Computed values

Task: estimate the BEEF-vdW result for a neutral Sn vacancy (next to 4 Au and 2 Cu) in Au2Cu3InSn6 (Cm) (36-atom cell).
Answer: density of states within about 0.4 eV of the Fermi level 0.372 states/eV per atom

Task: estimate the TM result for a neutral vacancy on the Pt sublattice (site 3 of 5) in Pt₁₂AgZn₃ (P4/mmm, tetragonal) (32 atoms per supercell).
Answer: density of states within about 0.4 eV of the Fermi level 0.774 states/eV per atom

Q: What does SOGGA11 give for FeNi₆Ga (P4/mmm, tetragonal)?
A: The density of states within about 0.4 eV of the Fermi level is 0.936 states/eV per atom, the spin polarisation near the Fermi level is -26.07 % and the largest spin moment on one atom is 2.653 μB.

Task: estimate the r²SCAN+rVV10 result for a neutral Nb-on-Co antisite in NbCo₄Ag (F4̄3m, cubic) (24 atoms per supercell).
Answer: density of states within about 0.4 eV of the Fermi level 0.891 states/eV per atom, spin polarisation near the Fermi level -42.27 %, net spin moment of the cell 20.48 μB and largest spin moment on one atom 1.784 μB